Computed values

* Sc3Al2N5 (R-3m): PET-OMat-S (machine-learned potential) formation energy -1.62 eV atom⁻¹
* VMoS₂Se₂ (#187): PBE (remark: doubtful: it includes the strain energy of another functional's geometry) formation energy -0.80 eV atom⁻¹